formula & space group & system & functional & remark & result \\
\hline
Ta$_{6}$BSi$_{2}$ & P$\bar{6}$2m & - & OFR2 & - & enthalpy of formation -0.45 eV per atom \\
Mn$_{2}$Co$_{3}$In & Cmmm & - & AM05 & - & net magnetization 1.46 μB/atom \\
In$_{2}$Al$_{2}$SbAs$_{3}$ & P$\bar{4}$m2 & +1.5% uniaxial deformation along [001], cell otherwise fixed & GGA-PBEsol & - & elastic strain energy 1.517 meV atom⁻¹; uniaxial stress (tension positive) 1.207 GPa \\
SiGe$_{5}$N$_{8}$ & Cc & - & r²SCAN & - & electron effective mass 0.30 m0 \\
CsSrInBr$_{6}$ & P312 & - & optB88-vdW & doubtful: it relaxed to a cell whose proportions differ from the given one's by over 8% & hole eff. mass (directional harmonic avg.) 4.618 m0; G$_{Hill}$ 3.53 GPa; aggregate Young's modulus Y (VRH) 9.58 GPa; elastic constant C$_{11}$ 24.85 GPa; elastic constant C$_{12}$ 17.61 GPa \\
Nb$_{5}$V$_{2}$ & R$\bar{3}$m & - & HISS & - & calculated E$_{g}$ 0.00 eV \\
CuAgGa$_{2}$Br$_{8}$ & C2 & 6 GPa & r²SCAN & - & lowest Γ-point phonon frequency excluding acoustic modes (imaginary reported as negative) 30.50 1/cm; relative permittivity ε$_{r}$ (electronic contribution, averaged over directions) 4.266; directionally averaged long-wavelength refractive index 2.065 \\
Sn$_{3}$Ge$_{8}$Pb & P3m1 & - & rev-vdW-DF2 & without LO-TO splitting & highest Γ-point phonon frequency 238 1/cm \\
La$_{3}$RuZn$_{2}$ & P4/mmm & - & GGA-PBEsol & without LO-TO splitting & highest Γ-point phonon frequency 133 1/cm \\
Ge$_{2}$S$_{2}$SeTe & P3m1 & - & DFT-LDA & - & cell volume per atom 20.9 Å3/atom \\
AuSnSb & P2$_{1}$3 & - & sX-LDA & doubtful & DOS within ~0.4 eV of E$_{F}$ 0.383 states/eV per atom \\
Hf$_{2}$N$_{2}$Se & Immm & - & PET-OMat-S (machine-learned potential) & - & bulk modulus K 122 GPa \\
Na$_{2}$LiTlI$_{4}$ & Cmmm & ε$_{biax}$ = +0.5% in the (010) plane & SCAN & - & calculated E$_{g}$ 3.19 eV \\
CsRbK$_{4}$Te$_{2}$H$_{2}$ & I4/mmm & -4.5% axial strain in the [110] direction & r²SCAN & - & relative permittivity ε$_{r}$ (electronic contribution, averaged over directions) 3.656; directionally averaged long-wavelength refractive index 1.912 \\
BaMg$_{2}$P$_{2}$O$_{8}$ & R$\bar{3}$ & - & GGA-PBEsol & - & lowest Γ-point phonon frequency excluding acoustic modes (imaginary reported as negative) 84.66 1/cm; relative permittivity ε$_{r}$ (electronic contribution, averaged over directions) 2.936; directionally averaged long-wavelength refractive index 1.714; linear birefringence (e-ray index minus o-ray index) -0.003 \\
A15 V$_{3}$Ga & Pm$\bar{3}$n & - & HSE & - & DOS within ~0.2 eV of E$_{F}$ 1.192 states/eV per atom \\
Al$_{4}$P$_{3}$Sb & Amm2 & +1% axial strain in the [100] direction & PET-OMat-S (machine-learned potential) & - & cell volume per atom 23.1 Å3/atom \\
gamma-Y$_{2}$Si$_{2}$O$_{7}$ & P2$_{1}$/c & - & DFT-LDA & doubtful: it includes the strain energy of another functional's geometry & enthalpy of formation -3.62 eV per atom \\
Cs$_{2}$Na$_{3}$LiF$_{6}$ & C2 & - & r²SCAN & - & lowest Γ-point phonon frequency excluding acoustic modes (imaginary reported as negative) 38.84 1/cm; relative permittivity ε$_{r}$ (electronic contribution, averaged over directions) 2.113; directionally averaged long-wavelength refractive index 1.454 \\
Hf$_{3}$TiIn & Imm2 & - & DFT-LDA & - & DOS within ~0.2 eV of E$_{F}$ 1.152 states/eV per atom \\
YIn$_{2}$AlN$_{4}$ & Pm & - & GGA-PBEsol & - & lowest Γ-point phonon frequency excluding acoustic modes (imaginary reported as negative) 86.65 1/cm \\
θ-TaN & P-6m2 & -1.5% biaxial strain in the (10-10) plane & HSE & without LO-TO splitting & highest Γ-point phonon frequency 606 1/cm \\
Cr$_{5}$NiPt$_{2}$N$_{2}$ & I4/mmm & - & r²SCAN & - & cell volume per atom 11.9 Å3/atom \\
HfPt$_{2}$In & P4/mmm & - & GGA-PBEsol & - & DOS within ~0.2 eV of E$_{F}$ 0.474 states/eV per atom; mean Fermi velocity ⟨v$_{F}$⟩ 5.164 10⁵ m/s; direction-averaged Drude plasma frequency 4.670 eV; free-carrier plasma energy in the ab plane 4.872 eV; c-axis unscreened plasma energy 4.237 eV; (ρλ)_avg over directions 13.25 10⁻¹⁶ Ω m² \\
Pb$_{2}$TeCl$_{2}$ & P$\bar{3}$m1 & - & DFT-LDA & - & elastic constant C$_{13}$ 46.77 GPa; elastic constant C$_{33}$ 57.26 GPa; elastic constant C$_{44}$ 29.57 GPa; ν (Hill average) 0.364; longitudinal sound velocity v$_{l}$ (polycrystalline) 3.202 km/s; S-wave velocity of the polycrystalline material 1.480 km/s \\
AgCu$_{2}$PS$_{4}$ & I$\bar{4}$2m & - & GW (G0W0@PBE) & - & calculated E$_{g}$ 2.06 eV \\
YCu$_{3}$Ge & P4mm & - & WC & - & DOS within ~0.2 eV of E$_{F}$ 0.490 states/eV per atom \\
Cd$_{4}$Zn$_{3}$S$_{6}$Se & R3m & - & Stillinger-Weber (force field) & - & cell volume per atom 22.9 Å3/atom \\
CsIrSe2 & R-3m & - & r²SCAN & - & cell volume per atom 25.5 Å3/atom \\
B$_{4}$PAsSb$_{2}$ & R3m & - & r²SCAN & - & cell volume per atom 15.4 Å3/atom \\
TiPt$_{2}$S$_{5}$Se & P3m1 & - & HSE06+D3(BJ) & - & calculated E$_{g}$ 0.29 eV \\
Sn$_{4}$Ge$_{3}$PbSi$_{2}$ & R3m & - & PBEsol+SOC & doubtful: it includes the strain energy of another functional's geometry & enthalpy of formation 0.18 eV per atom \\